Simulation summary

Calculations on a (111)-oriented TlSeS surface (C2/c) with r2SCAN+rVV10 yield a surface energy of 0.2 J/m².

With r²SCAN, we obtain for a (0001)-oriented MnOs3 surface (P6_3/mmc) a surface energy of 2.7 J/m².